Within ωB97M-V/C-PCM//B3LYP-D4, the aqueous oxidation of the Ga-P bond of Ga(OH)2(H2O)-PH2 (a cluster model of GaP) by H2O2 (no further explicit waters, etchant at 1 mol/L, multistep oxidation) (remark: this method missed its lab check; probably too high, as this functional overestimates saddles with a long O-O bond; includes the metal's uptake of water; the metal may hold too few waters) is found to have a Gibbs energy of the third transition state relative to the separated reactants (P-O forms, Ga-P breaks, O-O breaks and H transfer, 25 °C) of 89.3 kJ/mol.